compound  system  theory  result
wurtzite Zn0.67Mg0.33O with In on 8.33% of the cation sites and compensating vacancies on 4.17% of the cation sites  stress-free, one quasi-random Zn26Mg16In4O48 cell  r2SCAN+rVV10  mean atomic charge of Zn from Bader analysis 1.28 e; mean atomic charge of Mg from Bader analysis 1.74 e; mean atomic charge of In from Bader analysis 1.86 e; mean atomic charge of O from Bader analysis -1.43 e
cubic rocksalt (B1) ZnO with 4.17% beryllium substitution on the cation sublattice  fully relaxed, single Zn₄₆Be₂O₄₈ SQS  r2SCAN+rVV10  mean atomic charge of Zn from Bader analysis 1.34 e; mean atomic charge of Be from Bader analysis 1.76 e; mean atomic charge of O from Bader analysis -1.35 e
zinc blende ZnO with uncompensated vacancies on 4.17% of the O sites  stress-free, Zn48O46 cell  r2SCAN+rVV10  mean atomic charge of Zn from Bader analysis 1.23 e; mean atomic charge of O from Bader analysis -1.28 e
wurtzite ZnO with Be on 25% of the cation sites  (0001) film at -1% biaxial strain, one quasi-random Zn36Be12O48 cell  r2SCAN+rVV10  mean atomic charge of Zn from Bader analysis 1.28 e; mean atomic charge of Be from Bader analysis 1.76 e; mean atomic charge of O from Bader analysis -1.40 e